{"compound": "gaseous Re(N(CH3)2)Cl4", "method": "ωB97X-D3(BJ)", "dipole moment [D]": 5.64}
{"compound": "Al(N(CH3)2)3 adsorbed on Al/Sc-terminated Al3Sc(111) precovered with 15.3 Al per nm²", "system": "lateral cell area: 2.03 nm²", "method": "r2SCAN+rVV10//rev-vdW-DF2", "remark": "the same calculation in rev-vdW-DF2 missed its lab check on clean surfaces; the surface itself rearranges", "surface binding energy of the adsorbate, Eb (negative if bound) [eV]": -2.54, "coverage-induced change in adsorption energy from the clean surface (positive if weaker) [eV]": -0.41}
{"compound": "(0001)-oriented β-Si3N4 with 6.0 NH2 and 6.0 NH surface species per nm²", "system": "band of the Si-N stretch of NH2 bonded to Si (mixed with the motion of the slab's own bonds; one mode per cell) at the reacting site before the step N-H* + SiCl4 → N-SiCl3* + HCl, A_cell = 1.5 nm²", "method": "DFT-PBEsol", "remark": "such values missed their lab check in r2SCAN+rVV10", "ν̃_harm [1/cm]": 821}
{"compound": "zinc blende indium phosphide", "system": "substitutional Be on the In site next to substitutional O on the P site, charge 0, C3v symmetry, atom: the defect's Be, with 3 P as neighbours", "method": "DFT-r2SCAN", "highest local vibrational mode (LVM) frequency with only this atom allowed to move [1/cm]": 514, "ν̃_E (intermediate-stiffness axis, all other atoms fixed) [1/cm]": 514, "Einstein wavenumber along the softest principal axis (all other atoms fixed) [1/cm]": 315}
{"compound": "GaN(10-10) surface without adsorbates", "system": "reaction NH3(g) → NH2* + H* (dissociative adsorption; NH2 goes to the Ga atom and H to the N atom) at two top atoms that face each other across a trough (bare Ga and bare N), lateral cell area of 1.32 nm²", "method": "r2SCAN+rVV10", "remark": "this method missed its lab check on barriers", "activation barrier from the adsorbed state [eV]": 0.20, "TS energy vs. separated reactants [eV]": -1.46, "reverse barrier [eV]": 0.23}
{"compound": "wet-etch step in which HBr in water breaks the Cd-S bond of the CdS cluster model Cd(OH)(H2O)2-SH", "system": "via initial addition of the incoming ligand to the metal, 1 M etchant as a preformed complex, 3 added explicit waters", "method": "PBE0-D3(BJ)/SMD//B3LYP-D4", "remark": "this method missed its lab check; the change with temperature is unreliable; the metal has fewer neighbors than in many solids, so may react far more easily than its film; the metal may hold too few waters; ωB97M-V's barriers on metals are below measured ones", "log10 of the pseudo-first-order Eyring rate constant per bond in s⁻¹ at 80 °C and 1 mol/L preassociated etchant": 3.6}
{"compound": "fluorite calcium fluoride", "system": "substitutional La on the Ca site next to substitutional O on the F site, charge-state-specific ground-state geometry", "method": "DFT-r2SCAN", "remark": "not checked against measurements", "elastic dipole P at charge 0, with Pij = P δij (positive for expansion of the host) [eV]": 6.1}
{"compound": "H-Si(100) surface (2×1, 1 H on each dimer atom)", "system": "etch step (*Si)2(*SiH)Si• + HCl(g) → (*Si)2(*SiH)SiCl + H(g) (the dangling bond taking Cl from HCl), 1.18 nm² slab model", "method": "transition-state theory on HSE06-D3(BJ)//r2SCAN+rVV10 with a CCSD(T) cluster correction", "remark": "this method missed its lab check on barriers; semilocal DFT tends to lower or remove radicals' barriers", "log10 of the rate of passage through the TS in s⁻¹ per free site from the gas-phase reactant at 1 Torr and 25 °C": -9.2, "log10 of the rate of passage through the TS in s⁻¹ per free site from the gas-phase reactant at 1 Torr and 250 °C": -3.5, "log10 of the rate of passage through the TS in s⁻¹ per free site from the gas-phase reactant at 1 Torr and 600 °C": -0.3, "log base 10 of the per-second reaction rate constant of the adsorbed species at 25 °C": -2.6, "log base 10 of the per-second reaction rate constant of the adsorbed species at 250 °C": 4.1}
{"compound": "intermediate in the aqueous cleavage of the Si-O bond of Si(OH)3-OSi(NH2)3 (a cluster model of silicon oxynitride) by HF with H3O⁺", "system": "3 further explicit waters, etchant at 1 mol/L, its parts already together, associative path; at this point: adduct", "method": "ωB97M-V/SMD//B3LYP-D4", "WBI(Si–O_leaving)": 0.52, "central Si atomic charge (IAO) [e]": 1.93, "IAO charge q(O) of the leaving atom [e]": -1.00, "Wiberg bond order of the new Si–F bond": 0.48}
{"compound": "amorphous In-Ga-Zn oxide (In:Ga:Zn = 1:2:1)", "system": "Ga atom (bonded to 4 O; to 5 O without the defect; 2.59 Å from the defect) at interstitial H (charge -1; as a hydroxyl; nearest metals Zn at 2.5 Å, Zn at 2.5 Å, Ga at 2.6 Å, Ga at 2.6 Å and Ga at 2.9 Å)", "method": "HSE06 on r2SCAN geometries", "remark": "such values missed their lab check; a learned potential made the glass; metals trap two of the electrons, and in HSE06 such forms are almost never as stable as charge +1; includes a lasting rearrangement of the glass", "⁷¹Ga quadrupolar coupling constant C_Q [MHz]": 15.3}
{"compound": "Ru(Me-amd) adsorbed on Ru(10-15) precovered with 13.3 O per nm²", "system": "1.35 nm² cell, Me-amd: N,N'-dimethylacetamidinate", "method": "optB88-vdW//rev-vdW-DF2", "remark": "the same calculation in rev-vdW-DF2 missed its lab check on clean surfaces; the layer rearranges into a higher form than its reference, and a lower one may exist; the search may have missed a lower arrangement of the layer; it binds differently on the clean surface", "coverage-induced change in adsorption energy from the clean surface (positive if weaker) [eV]": 1.62}
{"compound": "bare a-Al2O3", "system": "etch step *AlF2 + HF(g) → *AlF2-F + H (on 1 O), where F is shared with Al (HF splitting its H-F bond; once the site has reacted with 2 HF), at a site with one Al that starts bonded to F at 1.67, F at 1.75, O at 1.87, O at 1.89 and O at 1.94 Å, 1.11 nm² cell", "method": "rev-vdW-DF2//r2SCAN+rVV10", "remark": "not checked against measurements; one patch of a glass that a learned potential made; other bonds change too; the product isn't quite the equation's", "ΔE (separated reactants → product) [eV]": -0.79}